Calculated properties

At the r2SCAN meta-GGA level, an O atom (bonded to 4 In; 2.74 Å from the defect) at an O vacancy (charge 0; the missing O was bonded to 3 In; nearest metals In at 2.0 Å, In at 2.1 Å, In at 2.3 Å, In at 2.9 Å and Zn at 3.2 Å) in a-InGaZnO (In:Ga:Zn = 10:1:1) (remark: not checked against measurements; a learned potential made the glass; it may ionize in a larger cell; with the core hole its sign may differ) shows an initial-state O 1s binding-energy shift (relative to its element's mean in the defect-free film) of 0.20 eV and an initial-state O 1s binding-energy shift (relative to the same atom without the defect) of 0.02 eV. According to DFT (PBEsol), the band of the Si-Si stretch of Si bonded to three Cl and Si (mixed with the symmetric Si-Cl stretch of Cl bonded to Si; one mode per cell) at the reacting site after the step SiHCl3(g) → SiCl3* + H* (at the two atoms of one dimer (bare Si and bare Si)) on clean 2×1-reconstructed Si(001) surface (slab model with a cell area of 2.4 nm²) (remark: not checked against measurements; the product may have lower forms; rough, from few k-points) has an infrared intensity (per cell, summed over both in-plane directions) of 140 km/mol. According to r²SCAN+rVV10, vacancy-compensated Al-doped Pca2₁ HfO₂, Al on 6.25% of cation sites and vacancies on 1.56% of O sites (-1% biaxially strained (001) film, disorder represented by a single Hf₃₀Al₂O₆₃ SQS, concerted polarization flip along the tetragonal pathway) (remark: the tetragonal structure is distorted) has a mean travel of the anions relative to the cations of 0.504 Å and an effective charge of an anion over its travel of -1.99 e. According to r2SCAN meta-GGA, a Zn atom (bonded to 4 O; to 5 O without the defect; 2.59 Å from the defect) at an O vacancy (charge 0; the missing O was bonded to 2 In and 2 Zn; nearest metals Zn at 1.5 Å, In at 1.9 Å, In at 2.4 Å, Zn at 2.6 Å and Zn at 3.0 Å) in amorphous oxide of In and Zn in the atomic ratio 1:3 (remark: not checked against measurements; a learned potential made the glass; it may ionize in a larger cell; includes a lasting rearrangement of the glass; with the core hole its sign may differ) has an initial-state Zn 1s binding-energy shift (relative to its element's mean in the defect-free film) of -0.09 eV and an initial-state Zn 1s binding-energy shift (relative to the same atom without the defect) of 0.20 eV.